First-principles data

compound, symmetry, case, theory, remark, result
ZrMo3Te8, Pm, "P substituting for Te (site 3 of 8), 1 in 16", r2SCAN+D3(BJ), -, electronic density of states near the Fermi level (within about 0.4 eV) 0.503 states/eV per atom
Ca3Au, Pnma, -, DFT (r2SCAN), -, electronic density of states near the Fermi level (within about 0.4 eV) 0.810 states/eV per atom
Bi2RuFeO6, R3, "Pt substituting for Ru, 1 in 4", DFT (PBE), not the ground state; doubtful, electronic density of states near the Fermi level (within about 0.4 eV) 0.590 states/eV per atom; spin polarisation in the vicinity of the Fermi level -16.71 %; total magnetic moment per cell 17.73 μ_B
Ti3Co3Ge2Si, "P3, #143", -, DFT (r2SCAN), -, electronic density of states near the Fermi level (within about 0.4 eV) 0.666 states/eV per atom
Hf4CN3, Pm-3m, "neutral C-on-N antisite, 32-atom cell", DFT (PBE), -, electronic density of states near the Fermi level (within about 0.4 eV) 0.276 states/eV per atom
HfTa2C3, P-3m1, "neutral Ta vacancy, 24-atom cell", DFT (PBEsol), -, electronic density of states near the Fermi level (within about 0.4 eV) 0.253 states/eV per atom
Hf4C3N, "R-3m, #166", "neutral nitrogen-on-carbon antisite defect (site 2 of 2), 32 atoms per supercell", revPBE+D3(BJ), -, electronic density of states near the Fermi level (within about 0.4 eV) 0.180 states/eV per atom
Zr3MoC4, "R-3m, #166", "boron dopant on a carbon site (next to 3 Mo and 3 Zr), doped with 6.25% boron", TPSS, -, electronic density of states near the Fermi level (within about 0.4 eV) 0.265 states/eV per atom
TaMoSSe3, "P3m1, #156", "arsenic dopant on a sulfur site, 1 of 4 replaced", DFT (PBE), -, electronic density of states near the Fermi level (within about 0.4 eV) 0.464 states/eV per atom
GaAlNAs, R3m, "neutral N vacancy, 28-atom cell", DFT (PBEsol), -, electronic density of states near the Fermi level (within about 0.4 eV) 0.155 states/eV per atom
In2SbBi, -, 2D form, DFT (PBEsol), doubtful, electronic density of states near the Fermi level (within about 0.4 eV) 0.270 states/eV per atom
HfTiN2, "Pmmm, #47", biaxial ε∥ = +0.5% in (100) ∥ {110}_cubic, DFT (PBEsol), -, electronic density of states near the Fermi level (within about 0.4 eV) 0.392 states/eV per atom
Hf3TiN4, "P-1, #2", "molybdenum dopant on a hafnium site (site 2 of 2), +1.5% (010) biaxial strain ({110} of the parent cubic lattice), 1 out of 12 replaced", DFT (PBE), -, electronic density of states near the Fermi level (within about 0.4 eV) 0.385 states/eV per atom
B3N2P, P3m1, -, r2SCAN+rVV10, -, electronic density of states near the Fermi level (within about 0.4 eV) 0.023 states/eV per atom
Au2CuSn3, "P6_3/mmc, #194", -, DFT (PBEsol), -, electronic density of states near the Fermi level (within about 0.4 eV) 0.340 states/eV per atom
InCu3O2, "R-3m, #166", "lead dopant on an indium site, 1 of 4 replaced", PW91, doubtful, electronic density of states near the Fermi level (within about 0.4 eV) 0.181 states/eV per atom